Computed values

MgGa2Br2Cl6 (space group P-3) / r2SCAN+rVV10 shifted to the HSE06 gap / refractive index extrapolated to infinite wavelength: 1.67 / ion-clamped dielectric constant: 2.77 / n(589 nm): 1.69 / birefringence Δn at long wavelengths: 0.051 / double refraction for 589 nm light: 0.057 / Abbe number V$_{d}$: 37